Computed values

With rev-vdW-DF2, we obtain for a bilayer of PtSSe (S-Pt-Se from the bottom) midway between AbC AbC and AbC BcA stacking (stacking notation starts at the bottom, capitals mark anions) (remark: not checked against measurements) an electrostatic potential step (vacuum above minus below) of 1188.0 mV.

Calculations on a single Au adatom at a densely packed step edge of Rh(100) with transition-state theory on RPBE with PBEsol's prefactor (remark: the same calculation in r2SCAN+rVV10 missed its lab check on barriers) yield a rate per path of hopping along the step's foot (25 °C) of 2.2e+07 s⁻¹, a rate per path of hopping along the step's foot (100 °C) of 2.3e+08 s⁻¹, a rate per path of hopping along the step's foot (250 °C) of 3.3e+09 s⁻¹ and a rate per path of hopping along the step's foot (400 °C) of 1.5e+10 s⁻¹.

Calculations on P-4m2 GaAlAs₂ doped with 1.4×10²¹ cm⁻³ C (6.25% of the As sites) (neutral dopants arranged periodically in an ordered alloy, fixed undoped r2SCAN cell, without spin-orbit interaction) with TASK on r2SCAN geometries (remark: the same calculation in HSE06 missed its lab check) yield a computed change in the band gap on doping (between the host-like band edges) of -0.074 eV.

With r²SCAN, we obtain for an O atom (bonded to 2 Ga and 1 Zn at 1.80 to 2.07 Å) in amorphous Ga-Zn oxide (Ga:Zn = 1:2) (defect-free, quenched sample 3) (remark: such values missed their lab check; a learned potential made the glass) a quadrupole coupling C_Q of ¹⁷O of 4.78 MHz and a field-gradient asymmetry η of 0.80.

With r2SCAN-D4//ωB97X-D3(BJ), we obtain for the gas-phase dissociative ionization e⁻ + Ti(NMe2)3(O2CH) → Ti(NMe2)3⁺ + O2CH + 2 e⁻ (remark: not checked against measurements) a thermochemical threshold energy at 0 K of 10.30 eV.

Calculations on single-layer SnS-type SiGeS₂ with upper Si/S and lower Ge/S atoms (initialized with a polar distortion and relaxed) with r²SCAN (remark: not checked against measurements; the polarization's branch is taken from another method; another form is lower than the polar one) yield an in-plane 2D polarization of 607 pC/m and an effective charge of a metal atom over its polar displacement of 3.8 e.

With rev-vdW-DF2, we obtain for the bond scission of adsorbed SiH(CH₃)₃ that gives Si(CH₃)₃* and H* on platinum (111) (remark: not checked against measurements) a reaction energy (each species adsorbed separately) of -1.55 eV.

With PBEsol on HSE06 geometries, we obtain for Nb(Mg) in MgO (charge 0, spin 3/2, about Oh symmetry, nucleus: Nb with 6 O at 2.21 Å, part of the defect and with the most spin) (remark: transition-metal guests' couplings missed their lab check; the orbital term is left out, and may be large) an axial ⁹³Nb hyperfine coupling b (A∥ = a + 2b) of 0.00 MHz.

Calculations on interstitial oxygen in amorphous indium zinc oxide (In:Zn = 2:1) (site hosting a peroxide (O₂²⁻) unit at defect charge 0, one O lying 2.11 and 2.23 Å from two In atoms, the other 1.97 Å from Zn and 2.20 Å from In) with HSE06 (relaxed in HSE06) (remark: a learned potential made the glass; not checked against measurements, and a related check on crystals missed; one site in one model; includes a lasting rearrangement of the glass) yield a transition level below conduction band (0/-1) of 0.52 eV, a transition level below conduction band (-1/-2) of 1.04 eV, a transition level above valence band (0/-2) of 1.25 eV, a transition level above valence band (0/-1) of 1.52 eV and a transition level above valence band (-1/-2) of 0.99 eV.

With r2SCAN+rVV10, we obtain for charge-compensated Al/Y co-doped polar orthorhombic HfO₂ (Pca2_1) with Al on 3.12% and Y on 3.12% of cation sites and vacancies on 1.56% of O sites (zero stress, single Hf₃₀AlYO₆₃ SQS cell, homogeneous polarization switching with polar and spacer layers interchanged) (remark: this method missed its lab check; another path to the same state is lower; real films switch at far lower fields) an intrinsic coercive field from the path's steepest slope (forward) of 16.0 MV/cm and an intrinsic coercive field from the path's steepest slope (backward) of 12.5 MV/cm.

With r²SCAN, we obtain for an O atom (bonded to 4 In; 3.97 Å from the defect) at interstitial H (charge -1; as H on metal; nearest metals In at 1.8 Å, In at 2.1 Å, In at 2.3 Å, In at 2.8 Å and In at 3.5 Å) in amorphous In-Ga oxide (In:Ga = 3:1) (remark: such values missed their lab check; a learned potential made the glass; usually not the lowest form at this charge) a quadrupole coupling C_Q of ¹⁷O of -1.43 MHz and a field-gradient asymmetry η of 0.71.

With HSE06 on r2SCAN geometries, we obtain for an In atom (bonded to 4 O; 3.89 Å from the defect) at an O vacancy holding one H (charge -1; as H on metal; the missing O was bonded to 3 In and 1 Zn; nearest metals In at 1.7 Å, Zn at 1.7 Å, In at 2.1 Å, In at 2.5 Å and Ga at 3.6 Å) in glassy InGaZnO₄ (remark: such values missed their lab check, which had only other elements; a learned potential made the glass; it may ionize in a larger cell; metals trap two of the electrons, and in HSE06 such forms are almost never as stable as charge +1) a quadrupole coupling C_Q of ¹¹⁵In of 200 MHz.

Calculations on Ti₇₂Si₁₈C₁₀ as a non-crystalline solid (prepared by melt quenching, static atoms) with PBEsol + Kubo-Greenwood (remark: the same calculation in r2SCAN missed its lab check on glasses; a learned potential made the glass) yield a residual resistivity of 187 μΩ cm.

Calculations on an H atom (of a hydroxyl; nearest O at 0.998 and 1.69 Å; its O has Ga at 1.92 Å (which has 4 O), In at 2.17 Å (6 O), In at 2.46 Å (6 O)) at interstitial H (charge +1; as a hydroxyl; nearest metals Ga at 2.5 Å, In at 2.6 Å, Ga at 2.6 Å, In at 2.7 Å and In at 2.8 Å) in amorphous indium gallium zinc oxide with an atomic ratio of In:Ga:Zn = 3:2:1 with r²SCAN (remark: such values missed their lab check, which had only other elements; a learned potential made the glass) yield a quadrupole coupling C_Q of ²H of 0.195 MHz and a field-gradient asymmetry η of 0.04.

Calculations on the gas-phase dissociation ScCl2(NEt2) → ScCl(NEt2) + Cl with r2SCAN-D4//ωB97X-D3(BJ) (remark: not checked against measurements) yield a bond dissociation energy at 0 K of 5.30 eV.

Calculations on an ordered monolayer of the carboxylic acid C11H5F17O2 (R-COOH → RCOO* + ½ H2, R = 1H,1H,2H,2H-perfluorodecyl) on unfunctionalized ZrN(100) with r2SCAN+rVV10 on rev-vdW-DF2 geometries (remark: this kind of calculation missed its lab check) yield a packing density with the lowest energy per molecule (out of 2.73, 3.18 and 3.82) of 2.73 molecules/nm².